First-principles data

BaAlP2O8 (space group P-3m1, #164) | DFT (r2SCAN) | magnetic polarization J 0.072 T | spin polarisation P(EF) -92 %
ordered Sn0.25Ge0.75Te (space group Pmn21, #31) | r2SCAN+rVV10 | Sn 5s orbital occupancy per atom 1.8 | occupied Sn 5s band center relative to the valence band maximum -6.31 eV | Sn 5p orbital occupancy per atom 2.0 | Ge 4s orbital occupancy per atom 1.9 | occupied Ge 4s band center relative to the valence band maximum -7.59 eV | Ge 4p orbital occupancy per atom 2.2
CoMgBi2O6 (space group P21/c, #14) | r2SCAN+U | abs(CQ) for Mg 2.17 MHz | highest pure quadrupole resonance frequency of magnesium 0.596 MHz | electric field gradient Vzz at Co -0.98 ×10²¹ V/m² | EFG asymmetry parameter η at the Co site 0.77 | abs(CQ) for Co 9.96 MHz | highest pure quadrupole resonance frequency of cobalt 2.00 MHz
Sn5RhLa3 (space group P-62m, #189) | DFT (r2SCAN) | La 5d orbital occupancy per atom 2.2 | centre of gravity of the occupied La 5d states with respect to the Fermi energy -2.35 eV | La 4f orbital occupancy per atom 0.2 | centre of gravity of the occupied La 4f states with respect to the Fermi energy -1.65 eV | Rh 4d orbital occupancy per atom 8.4 | centre of gravity of the occupied Rh 4d states with respect to the Fermi energy -2.48 eV